First-principles data

With rev-vdW-DF2, we obtain for the reaction PtCl2(CO)2* + H* → PtCl(CO)2* + HCl* on Si-terminated PtSi(011) (axes b < a < c) precovered with 2.5 H per nm² (1.58 nm² cell) (remark: the barrier may be too high, as the path starts above the reactants' lowest state) a breaking Pt-Cl bond distance at the TS of 2.77 Å, a TS Cl···H distance (bond formation) of 1.77 Å, a TS imaginary mode frequency with a frozen slab (absolute value) of 67 cm^-1, a Bader charge on the adsorbate in the transition state (net) of -1.20 e and a zero-point energy contribution to the forward activation barrier of -0.07 eV.